| Compound | Space group | Method | Remark | Energy of mixing from VS2 and NbS2 in the P-3m1 structure [meV/atom] |
|---|---|---|---|---|
| trigonal NbV₂S₆ | P-31m | DFT (LDA) | doubtful: it includes the strain energy of another functional's geometry | 28.70 |